| Crystal | Symmetry | System | Method | Mean distance from C to 3 Si neighbours (for the defect's C, 64-site cell, one k-point) [Å] | Net spin moment [μB] |
|---|---|---|---|---|---|
| diamond cubic Si | Fd-3m, cubic | complex of an antimony substitutional and a carbon substitutional (Sb(Si)–C(Si)), charge -1, Cs but nearly C3v symmetry | r2SCAN | 1.892 | 0 |